Simulation summary

| Crystal | Symmetry | System | Functional | Remark | Result |
|---|---|---|---|---|---|
| 2H-tungsten diselenide | - | niobium incorporated on the tungsten sublattice, dopant-favourable growth limit, (Δμ_Nb, Δμ_W) = (-1.6, -0.42) eV with respect to the elements | r2SCAN+rVV10 with HSE06 band edges + a hydrogenic model with r2SCAN's band mass | not checked against measurements | formation energy in the 0 charge state with the Fermi level at the valence band maximum 0.26 eV |
| 3C-SiC | F-43m | As on Si's site, in the growth that favours it most, with chemical potentials relative to the elements of 0 eV for As and -0.59 eV for Si | r2SCAN with HSE06 band edges | not checked against measurements | formation energy in the +1 charge state with the Fermi level at the valence band maximum 0.07 eV; E_form (E_F at midgap) 1.18 eV |